Calculated properties

1. (0001) face of wurtzite-structure ZnO after hydroxylation, carrying 5.6 OH bridges per nm², surface Zn atom (bonded to 3 O; 1.4 Å below the adsorbate-free surface's top heavy atom) beside reacted SiH3(NiPr2) (split into C6H16NSi (on O) and H (on Zn)), coverage 0.92 × 10¹⁴ cm⁻²: HSE06 ΔSCF on r2SCAN+rVV10 geometries (remark: its lab check passed, but had no case like this; the slab has an unscreened polarization field; the slab's own field lowers the top's lines by roughly 0.2 eV against the substrate's; other products may be lower) core-level Zn 2p3/2 binding-energy shift (relative to the substrate's own line) 0.96 eV
2. bare, distorted (100) surface of cubic TaN, Zn atom (bonded to 2 C, and to N and 2 Ta of the surface) of intact adsorbed ZnEt2, coverage 0.65 × 10¹⁴ cm⁻²: r2SCAN ΔSCF on r2SCAN+rVV10 geometries (remark: not checked against measurements; the thin slab distorts; the surface is metastable, as it has a lower form; the slab is probably too thin, so it may be 0.4 eV off) core-level Zn 2p3/2 binding-energy shift (relative to Zn bonded to 2 C in gaseous ZnEt2, after adding the adsorbate-free surface's work function) -2.69 eV, initial-state part of the Zn 2p3/2 shift (relative to Zn bonded to 2 C in gaseous ZnEt2, after adding the adsorbate-free surface's work function) 0.10 eV, final-state (screening) part of the Zn 2p3/2 shift (relative to Zn bonded to 2 C in gaseous ZnEt2, after adding the adsorbate-free surface's work function) -2.79 eV
3. unterminated 4H-SiC(11-20) surface, Zn atom (in C2H5Zn; bonded to C, and to 2 C and 2 Si of the surface) of reacted ZnEt2 (split into C2H5Zn (on C and Si) and C2H5 (on Si)), coverage 0.93 × 10¹⁴ cm⁻²: HSE06 ΔSCF on r2SCAN+rVV10 geometries (remark: not checked against measurements; other products may be lower) core-level Zn 2p3/2 binding-energy shift (relative to Zn bonded to 2 C in gaseous ZnEt2) -0.70 eV
4. fluorine-terminated m-HfO₂(001) with a bridging F density of 7.6 nm⁻², Zn atom (bonded to 2 C, and to O of the surface) of intact adsorbed ZnEt2, coverage 0.95 × 10¹⁴ cm⁻²: r2SCAN ΔSCF on r2SCAN+rVV10 geometries (remark: not checked against measurements; one of several forms of this termination; the surface is metastable, as it has a lower form) core-level Zn 2p3/2 binding-energy shift (relative to Zn bonded to 2 C in gaseous ZnEt2) -1.13 eV, initial-state part of the Zn 2p3/2 shift (relative to Zn bonded to 2 C in gaseous ZnEt2) 0.03 eV, final-state (screening) part of the Zn 2p3/2 shift (relative to Zn bonded to 2 C in gaseous ZnEt2) -1.16 eV
5. clean Cu(100) surface, Zn atom (in C2H5Zn; bonded to C, and to 4 Cu of the surface) of the adsorbed product of the step ZnEt2 → ZnEt* + Et*, coverage 0.99 × 10¹⁴ cm⁻²: r2SCAN ΔSCF on r2SCAN+rVV10 geometries (remark: not checked against measurements; the product may have lower forms) core-level Zn 2p3/2 binding-energy shift (relative to Zn bonded to 2 C in gaseous ZnEt2, after adding the adsorbate-free surface's work function) -2.70 eV, initial-state part of the Zn 2p3/2 shift (relative to Zn bonded to 2 C in gaseous ZnEt2, after adding the adsorbate-free surface's work function) 0.57 eV, final-state (screening) part of the Zn 2p3/2 shift (relative to Zn bonded to 2 C in gaseous ZnEt2, after adding the adsorbate-free surface's work function) -3.27 eV
6. amorphous InGaZnO4 with 6.9 OH per nm², surface Zn atom (bonded to 3 O, and to C of the adsorbate; 0.7 Å below the adsorbate-free surface's top heavy atom) beside intact adsorbed Pt(MeCp)Me3, coverage 0.86 per nm²: HSE06 ΔSCF on r2SCAN+rVV10 geometries (remark: its lab check passed, but had no case like this; one small patch, and a learned potential made the glass; the surface is metastable, as it has a lower form; partly dissociated, with a bond stretched by over 18%; a bond of the surface opens) core-level Zn 2p3/2 binding-energy shift (relative to the substrate's own line) 0.55 eV
7. dimer-reconstructed Si₀.₅Ge₀.₅(100) bearing OH on Si and H on Ge in all dimers, in an alternating left-right pattern along the row, Zn atom (in C2H5Zn; bonded to C, and to O of the surface) of the adsorbed product of the step O-H* + ZnEt2 → O-ZnEt* + C2H6, coverage 0.82 × 10¹⁴ cm⁻²: r2SCAN ΔSCF on r2SCAN+rVV10 geometries (remark: not checked against measurements; one random arrangement of the alloy; the product may have lower forms) core-level Zn 2p3/2 binding-energy shift (relative to Zn bonded to 2 C in gaseous ZnEt2) -0.88 eV, initial-state part of the Zn 2p3/2 shift (relative to Zn bonded to 2 C in gaseous ZnEt2) 0.55 eV, final-state (screening) part of the Zn 2p3/2 shift (relative to Zn bonded to 2 C in gaseous ZnEt2) -1.43 eV
8. clean W(110) surface, Zn atom (bonded to 2 C, and to 4 W of the surface) of intact adsorbed ZnEt2, coverage 0.88 × 10¹⁴ cm⁻²: PBEsol ΔSCF on r2SCAN+rVV10 geometries (remark: not checked against measurements; at best metastable, as a reacted form is lower) core-level Zn 2p3/2 binding-energy shift (relative to Zn bonded to 2 C in gaseous ZnEt2, after adding the adsorbate-free surface's work function) -2.28 eV